Simulation summary

Crystal; Symmetry; Case; Method; Result
Ga2SiTe; I-42d; ε_[001] = +2%, uniaxial; DFT (PBEsol); frequency of the lowest Γ-point optical mode (negative values denote imaginary frequencies) 58.28 cm-1
double perovskite Ba2ScNbO6; Fm-3m; under 8 GPa; r2SCAN meta-GGA; "frequency of the lowest Γ-point optical mode (negative values denote imaginary frequencies) 98.10 cm-1; directionally averaged lattice thermal conductivity κL at 300 K 9.133 W/mK; lattice thermal conductivity (κxx + κyy + κzz)/3 at 300 K with one isotope per element 9.166 W/mK"